According to r²SCAN with semicore states, an O atom (bonded to 2 In, 1 Ga and 1 Zn at 1.88 to 2.35 Å) in amorphous 2:1:2 indium-gallium-zinc oxide (quenched structure 2, no defects) (remark: such values missed their lab check; a learned potential made the glass) has a ¹⁷O C_Q of -3.97 MHz. According to ωB97M-V//ωB97X-D3(BJ), the gas-phase dissociation HNsBu2⁺ → NsBu2 + H⁺ (parent molecule: di-sec-butylamine) (remark: not checked against measurements) has a dissociation energy (T = 0 K) of 9.75 eV. At the LAK on r²SCAN geometries level, an O atom (bonded to 1 In, 1 Ga and 2 Zn; 3.96 Å from the defect) at an O vacancy holding one H (charge -1; as H on metal; the missing O was bonded to 3 In and 1 Ga; nearest metals In at 2.1 Å, In at 2.3 Å, Ga at 2.4 Å, In at 2.6 Å and Ga at 3.7 Å) in amorphous InGaZnO4 (remark: such values missed their lab check; a learned potential made the glass; metals trap two of the electrons, and in HSE06 such forms are almost never as stable as charge +1; the sign means little, as η is near 1) shows a ¹⁷O C_Q of -2.19 MHz. At the rev-vdW-DF2 level, Al in place of one Ni atom in the top plane of the Ni-terminated δ-Ni2Si(100) surface (axes b < a < c) shows an Al height above the topmost atoms of the clean surface of 0.23 Å, an off-centre displacement of the aluminum atom of 0.26 Å, an Al–Si nearest-neighbour distance of 2.51 Å, an Al–Ni nearest-neighbour distance of 2.54 Å, a q_Bader(Al) of 1.37 e and a largest atomic displacement in the host lattice of 0.30 Å. According to HISS, interstitial H in diamond-cubic Ge [Fd-3m] (net spin 1 μB at charge 0 and 0 μB at charge -1, in a metastable form at charge 0) (remark: one charge is never the lowest (negative U); such values missed their lab check) has a PL FWHM (0 K, electron capture, initial charge 0) of 0.15 eV. According to optB88-vdW//rev-vdW-DF2, the reaction SiH3SiH* → SiH3* + SiH* on Si/Ti-terminated C54-TiSi2(131) (axes a < b < c) (remark: the same calculation in rev-vdW-DF2 missed its lab check; an adsorbate has partly split) has an activation energy from the adsorbed reactant of 0.09 eV. At the rev-vdW-DF2 level, Zn single atom on defective free-standing 1H-TaS2 monolayer with one missing Ta atom (remark: not checked against measurements; leaving the opening costs more) shows a cross-layer diffusion barrier from the global-minimum site of 0.87 eV. At the transition-state theory on r²SCAN+rVV10 level, bis(cyclopentadienyl)dihydridomolybdenum adsorbed on a full inhibitor layer of acetylacetone (enol) (bound by Hacac + OH* → C5H7O2* + H2O; 3.6 per nm²) on amorphous Al2O3 with 7.2 OH per nm² (1.11 nm² cell) (remark: not checked against measurements; one patch of a glass that a learned potential made; the slab has a lower form; with estimated vibrations) shows an Arrhenius desorption activation energy of the intact molecule at 250 °C of 0.53 eV, a log10 of the pre-exponential factor for molecular desorption in s⁻¹ at 250 °C of 17.0, a log10(k_des/s⁻¹) for molecular desorption at 150 °C of 10.7, a log10(k_des/s⁻¹) for molecular desorption at 250 °C of 11.9 and a log10(k_des/s⁻¹) for molecular desorption at 350 °C of 12.7.